Simulation summary

La5Sb4As (Immm) / PBEsol / D(E) averaged from about 0.2 eV below to about 0.2 eV above E$_{F}$: 0.154 states/eV per atom